Calculated properties

Task: estimate the HSE06 result for a neutral arsenic monovacancy (site 1 of 6) in Al3 As3 In1 P1 [Pm] (32 atoms/cell).
Answer: calculated widest gap near the Fermi level 0.828 eV and calculated gap between filled and empty levels 0.000 eV